Within PBEsol, a free-standing 2D crystal of HfSn2S5Se (biaxial strain ε_∥ = +0.75%) (remark: doubtful) is found to have an electron affinity of 5.66 eV. Within rev-vdW-DF2, a free-standing 2D crystal of Ge4SSeTe2 (biaxial strain ε_∥ = +3%) is found to have an electron affinity of 4.03 eV. A free-standing 2D crystal of GaTeCl was studied in PW91, where its electron affinity equals 4.28 eV. Within r²SCAN+D3(BJ), a free-standing 2D crystal of Bi2Sb2Te3Se3 (biaxial strain ε_∥ = +1.6%) is found to have an electron affinity of 5.02 eV. A sheet of GeSb2Te4 was studied in r2SCAN (remark: doubtful), where its electron affinity equals 4.11 eV. Within PBE, a free-standing 2D crystal of ordered Mg0.5Cd0.5Br2 is found to have an electron affinity of 3.86 eV. A free-standing 2D crystal of HfSnSe2S2 (uniaxially strained in-plane by -0.8%, normal to a shortest lattice vector) was studied in HSE06 (remark: doubtful), where its electron affinity equals 6.21 eV. A sheet of WMoS4 (+0.8% uniaxial strain along a shortest lattice vector) was studied in PBEsol, where its electron affinity equals 4.09 eV. Within BLYP, a free-standing 2D crystal of BiSbS3 (biaxial strain ε_∥ = +2.4%) is found to have an electron affinity of 4.93 eV. Within HSE06, a free-standing 2D crystal of MoSSe (remark: doubtful) is found to have an electron affinity of 3.44 eV. A sheet of W2Se3S was studied in r2SCAN (remark: doubtful), where its electron affinity equals 3.60 eV. Within PBE, a free-standing 2D crystal of InSbTe2Se (in the BiSbTe2Se lattice) (remark: doubtful) is found to have an electron affinity of 5.11 eV. A free-standing 2D crystal of tungsten telluride WTe2 was studied in revPBE, where its electron affinity equals 3.59 eV. A sheet of TaReS2Se2 was studied in PW91, where its electron affinity equals 4.21 eV. A sheet of In2GaSc3S9 was studied in HSEsol (remark: doubtful), where its electron affinity equals 5.13 eV. Within r2SCAN, a free-standing 2D crystal of tin oxide SnO (biaxial strain ε_∥ = +4%) is found to have an electron affinity of 2.50 eV.